the perovskite phase of SrTiO$_{3}$ ((110) film clamped to the lattice of SrIrO3, space group Cc, pseudocubic axes a ≤ b) was studied in r2SCAN+rVV10 (remark: not checked against measurements; its symmetry isn't settled), where its a equals 3.904 Å, its unit-cell dimension b equals 3.905 Å, its unit-cell dimension c equals 3.934 Å, its volume per formula unit equals 59.95 Å³, its average inter-octahedral bond angle at the shared anions equals 172.6 ° and its maximum deviation of the cell angles from 90° equals 0.9 °.
wurtzite AlN with Mg on 6.25% of the cation sites and Mo on 2.08% of the cation sites (stress-free, one quasi-random Al44Mg3MoN48 cell) was studied in LDA (remark: not checked against measurements), where its lattice constant a equals 3.114 Å and its cell length c equals 4.953 Å.